1. GeSiON2 (Cm): r2SCAN C11 218 GPa, C12 75.3 GPa, C13 28.3 GPa, C22 258 GPa, C23 47.0 GPa, C33 297 GPa